Calculated properties

hydroxylated α-cristobalite SiO2(101) (single silanols, 4.9 OH/nm²), surface Si atom (bonded to 3 O, and to Si of the adsorbate; 1.7 Å below the adsorbate-free surface's top heavy atom) beside reacted SiH2 (turned into H3OSi (with OH from the slab, on Si)), coverage 0.61 per nm²
functional: PBEsol ΔSCF on r2SCAN+rVV10 geometries
remark: its lab check passed, but had no case like this; other products may be lower
core-level Si 2p3/2 binding energy (from the vacuum level of the adsorbate-free surface, calibrated to one measured line): 107.63 eV
core-level Si 2p3/2 binding-energy shift (relative to the substrate's own line): -0.77 eV

bare Si(100), with buckled dimers (p(2×2)), surface Si atom (bonded to 3 Si, and to W of the adsorbate; 0.1 Å below the adsorbate-free surface's top heavy atom) beside reacted W(CO)6 (split into C5O5W (on Si) and CO (on Si)), coverage 0.85 per nm²
functional: PBEsol ΔSCF on r2SCAN+rVV10 geometries
remark: its lab check passed, but had no case like this; other products may be lower
core-level Si 2p3/2 binding energy (from the vacuum level of the adsorbate-free surface, calibrated to one measured line): 104.62 eV
core-level Si 2p3/2 binding-energy shift (relative to the substrate's own line): 0.28 eV